[BEEF-vdW] triclinic Ti2V8GeSi5 [P1], neutral interstitial H atom, supercell of 32 atoms: density of states within about 0.4 eV of the Fermi level = 0.783 states/eV per atom
[PBEsol] MgIrZn2 [I4/mmm], Pt substituting for Ir, 1 in 9: substitution energy = -0.95 eV
[r²SCAN] orthorhombic SrZrCu10 [Pmmm], neutral interstitial H atom, pure-element reservoirs, 24-atom supercell: formation energy = -0.25 eV
[HSE06+D3(BJ)] tetragonal HfTe [P4/nmm], ultrathin sheet, layer count 3: work function = 3.36 eV
[r2SCAN+rVV10] rhombohedral MnB2TiO6 [R-3], neutral Ti antisite on the Mn site, supercell of 40 atoms: net spin moment of the cell = 17 μB, largest spin moment on one atom = 4.359 μB
[PET-OMat-S (machine-learned potential)] orthorhombic Ag2FeSnS4 [Pmn21] (remark: not the ground state): bulk modulus = 56 GPa
[LDA] monoclinic CsHgBrI2 [P21/m], (100) surface plane, 7.8 Å slab: calculated band gap = 2.48 eV
[revTPSS] rhombohedral IrNiGe2Si2 [R-3m], As-on-Ge substitution, 1 out of 8: density of states within about 0.4 eV of the Fermi level = 0.301 states/eV per atom
[PBEsol] orthorhombic Ba2Cu4SnGe3 [C222], Bi-on-Ge substitution (4-fold site), 1 out of 9: substitution energy = 0.08 eV
[LDA] orthorhombic SrCa2Te3 [Immm], (010) surface plane, 16.1 Å slab: ionization energy = 4.79 eV
[r2SCAN+D3(BJ)] Sn2S3Se [P-1], sheet, 1 layer: mean electron effective mass = 0.36 m_e
[r2SCAN+SOC] hexagonal La2Cu6P3 [P-62m], (10-10) surface plane, 12.4 Å slab (remark: doubtful): density of states within about 0.2 eV of the Fermi level = 0.353 states/eV per atom